First-principles data

According to DFT (r2SCAN), the (10-10) surface of TaN in P-62m (ε-phase structure, 18.0 Å slab, with a stepped cut in a cell of 2.91 × 10.40 Å, on one of the slab's two faces, for the N atom 0.19 Å below the outermost atom) (remark: r2SCAN probably overstates the clean faces' magnetism; may depend on the slab's thickness) has a QTAIM atomic charge of -1.60 e and a closest N-Ta contact of 2.099 angstrom.